{"compound": "InGaAl2P4", "space_group": "R3m", "system": "(11-20) surface, 3.9 Å film", "method": "r2SCAN meta-GGA", "electron affinity [eV]": 3.7}
{"compound": "monoclinic Ge5PbSi4", "space_group": "Cm, monoclinic", "system": "neutral vacancy on the germanium sublattice (site 4 of 5), 30-atom simulation cell, with respect to the elemental phases", "method": "LAK", "remark": "doubtful: it includes the strain energy of another functional's geometry", "formation energy [eV]": 2.8}
{"compound": "(11-20)-oriented trigonal Si5Sn surface", "space_group": "P3m1, trigonal", "system": "hydrogen-terminated film, 7.9 Å thick", "method": "DFT-LDA", "calculated smallest direct gap [eV]": 1.095}
{"compound": "Co2Si-type dinickel germanide", "method": "DFT (PBEsol)", "lattice constant a [Å]": 5.047, "lattice constant b [Å]": 3.788, "lattice constant c [Å]": 7.184, "density [g/cm³]": 9.191, "mean distance to the nearest neighbour [Å]": 2.359, "shortest distance between two atoms [Å]": 2.343}
{"compound": "rhombohedral Co2FeNi4", "space_group": "R-3m, rhombohedral", "method": "MACE-MPA-0 (machine-learned potential)", "bulk modulus [GPa]": 197}
{"compound": "orthorhombic CaF4Mg", "space_group": "Cmmm, orthorhombic", "system": "silver-on-magnesium substitution, 1 in every 4 substituted", "method": "DFT (PBE)", "substitution energy [eV]": 7.1}
{"compound": "PbBr2", "space_group": "P63mc", "system": "sheet, 1 layer", "method": "r2SCAN+rVV10", "electron affinity [eV]": 4.1}
{"compound": "CrTiHfN3", "space_group": "I4mm", "system": "(110) surface, 4.3 Å film", "method": "PET-OMat-S (machine-learned potential)", "surface energy [J/m²]": 1.0}
{"compound": "rutile vanadium dioxide", "space_group": "P42/mnm, tetragonal", "method": "DFT-LDA", "magnetic moment [μB per atom]": 0.3}
{"compound": "tetragonal titanium nitride (TiN)", "space_group": "I4/mmm, tetragonal", "method": "DFT (PBE)", "density of states within about 0.4 eV of the Fermi level [states/eV per atom]": 0.428, "Drude plasma energy (mean over directions) [eV]": 7.656, "Drude plasma energy (in the basal plane) [eV]": 7.655, "Drude plasma energy (along c) [eV]": 7.656, "resistivity times mean free path, ρλ (mean over directions) [10⁻¹⁶ Ω m²]": 6.035, "resistivity times mean free path, ρλ (in the basal plane) [10⁻¹⁶ Ω m²]": 6.033, "experimental value": "TiN (Fm-3m): plasma energy = 7 eV"}
{"compound": "RhTaO4", "space_group": "I41md", "method": "HSE06@PBE", "calculated band gap [eV]": 2.7}
{"compound": "monoclinic Si4TiZr", "space_group": "P2/c, monoclinic", "method": "PET-MAD-S 1.6 (machine-learned potential)", "volume [Å³ per atom]": 15}
{"compound": "monoclinic B12CGe2", "space_group": "Cm, monoclinic", "method": "DFT (PBEsol)", "volume [Å³ per atom]": 9}
{"compound": "AuAlSe2", "space_group": "Pmn21", "system": "sheet, 1 layer", "method": "HSE06@PBE", "remark": "doubtful", "electron affinity [eV]": 4.2}
{"compound": "omega-phase titanium", "system": "neutral interstitial titanium, 36-atom simulation cell, with respect to the elemental phases", "method": "DFT (PBEsol)", "formation energy [eV]": 3.9}
{"compound": "PdSeS", "space_group": "P21/c", "system": "neutral Se vacancy, 24-atom cell, from the pure elements", "method": "DFT-LDA", "remark": "doubtful: it includes the strain energy of another functional's geometry", "formation energy [eV]": 2.1}